First-principles data

rev-vdW-DF2 run on CHC(O)NC adsorbed on the Ru(10-15) surface finished: net atoms-in-molecules (AIM) charge of the adsorbate = -1.46 e, adsorbate-induced work function change, one adsorbate per 1.35 nm² = 0.01 eV, highest harmonic vibrational frequency of the adsorbate = 2909 cm^-1